amorphous In-Ga-Zn-O (In:Ga:Zn = 10:1:1), O atom (bonded to 4 In; to 3 In without the defect; 2.41 Å from the defect) at interstitial H (charge -1; as H on metal; nearest metals In at 1.9 Å, In at 2.2 Å, In at 2.6 Å, In at 3.2 Å and In at 3.3 Å) by HSE06 on r2SCAN geometries (remark: such values missed their lab check; a learned potential made the glass; usually not the lowest form at this charge) => quadrupole coupling C_Q of ¹⁷O 2.34 MHz
amorphous In-Ga-Zn-O (In:Ga:Zn = 1:4:1), O atom (bonded to 1 In and 2 Ga; 3.22 Å from the defect) at interstitial H (charge +1; as a hydroxyl; nearest metals Ga at 2.4 Å, Ga at 2.5 Å, Ga at 2.6 Å, Ga at 2.6 Å and In at 2.7 Å) by r2SCAN meta-GGA (remark: such values missed their lab check; a learned potential made the glass) => quadrupole coupling C_Q of ¹⁷O 5.37 MHz, field-gradient asymmetry η 0.57
amorphous In-Ga-Zn-O (In:Ga:Zn = 3:1:1), O atom (bonded to 2 In and 2 Ga; 3.02 Å from the defect) at an O vacancy holding one H (charge -1; as H on metal; the missing O was bonded to 2 In and 2 Zn; nearest metals Ga at 1.6 Å, In at 1.6 Å, Zn at 2.1 Å, Ga at 3.2 Å and Zn at 3.4 Å) by r2SCAN meta-GGA (remark: such values missed their lab check; a learned potential made the glass; it may ionize in a larger cell; metals trap two of the electrons, and in HSE06 such forms are almost never as stable as charge +1) => quadrupole coupling C_Q of ¹⁷O 3.55 MHz, field-gradient asymmetry η 0.79
amorphous In-Ga oxide (In:Ga = 2:1), O atom (bonded to 3 In and 1 Ga at 1.82 to 2.57 Å), defect-free, quenched sample 1 by HSE06 on r2SCAN geometries (remark: such values missed their lab check; a learned potential made the glass) => quadrupole coupling C_Q of ¹⁷O 4.59 MHz
melt-quenched amorphous InGaZnO4 (quench rate 3 K/ps), O atom (bonded to 1 In, 1 Ga and 2 Zn; 3.80 Å from the defect) at an O vacancy (charge 0; the missing O was bonded to 1 In, 1 Ga and 2 Zn; nearest metals Zn at 1.4 Å, Zn at 1.7 Å, In at 2.3 Å, Ga at 2.7 Å and Ga at 3.1 Å) by r2SCAN meta-GGA (remark: such values missed their lab check; a learned potential made the glass; includes a lasting rearrangement of the glass; the sign means little, as η is near 1) => quadrupole coupling C_Q of ¹⁷O 1.98 MHz, field-gradient asymmetry η 0.97
amorphous In-Ga-Zn-O (In:Ga:Zn = 2:1:1), O atom (bonded to 2 In and 1 Ga at 1.85 to 2.13 Å), defect-free, melt-quenched sample 2 by LAK on r2SCAN geometries (remark: such values missed their lab check; a learned potential made the glass) => quadrupole coupling C_Q of ¹⁷O 3.36 MHz
amorphous In-Zn-O with In:Zn = 2:1, O atom (bonded to 1 In and 3 Zn at 1.92 to 2.14 Å), defect-free, melt-quenched sample 2 by LAK on r2SCAN geometries (remark: such values missed their lab check; a learned potential made the glass) => quadrupole coupling C_Q of ¹⁷O 1.27 MHz
amorphous In-Ga-Zn-O (In:Ga:Zn = 2:3:1), O atom (bonded to 1 In and 2 Ga at 1.82 to 2.25 Å), defect-free, melt-quenched sample 2 by r2SCAN meta-GGA (remark: such values missed their lab check; a learned potential made the glass) => quadrupole coupling C_Q of ¹⁷O 6.28 MHz, field-gradient asymmetry η 0.07
amorphous In-Ga-Zn-O (In:Ga:Zn = 2:1:2), O atom (bonded to 2 In, 1 Ga and 1 Zn; 3.77 Å from the defect) at interstitial H (charge +1; as a hydroxyl; nearest metals Ga at 2.3 Å, Ga at 2.3 Å, Zn at 2.7 Å, In at 2.8 Å and Zn at 3.0 Å) by HSE06 on r2SCAN geometries (remark: such values missed their lab check; a learned potential made the glass; the sign means little, as η is near 1) => quadrupole coupling C_Q of ¹⁷O 2.35 MHz
amorphous In-Ga-O with In:Ga = 3:1, O atom (bonded to 4 In; 3.76 Å from the defect) at interstitial H (charge -1; as H on metal; nearest metals In at 1.7 Å, Ga at 2.3 Å, In at 3.0 Å, Ga at 3.2 Å and Ga at 3.2 Å) by HSE06 on r2SCAN geometries (remark: such values missed their lab check; a learned potential made the glass; the structure isn't a minimum in HSE06; usually not the lowest form at this charge; includes a lasting rearrangement of the glass) => quadrupole coupling C_Q of ¹⁷O -1.52 MHz
amorphous In-Ga-Zn-O (In:Ga:Zn = 1:3:6), O atom (bonded to 2 In and 1 Zn; 3.02 Å from the defect) at an O vacancy (charge 0; the missing O was bonded to 2 In, 1 Ga and 1 Zn; nearest metals Zn at 1.8 Å, In at 1.8 Å, Ga at 2.3 Å, In at 2.6 Å and Zn at 3.3 Å) by HSE06 on r2SCAN geometries (remark: such values missed their lab check; a learned potential made the glass; it may ionize in a larger cell) => quadrupole coupling C_Q of ¹⁷O 3.38 MHz
amorphous In-Ga-Zn-O (In:Ga:Zn = 2:2:1), O atom (bonded to 2 In and 1 Ga at 1.90 to 2.14 Å), defect-free, melt-quenched sample 8 by LAK on r2SCAN geometries (remark: such values missed their lab check; a learned potential made the glass) => quadrupole coupling C_Q of ¹⁷O 5.74 MHz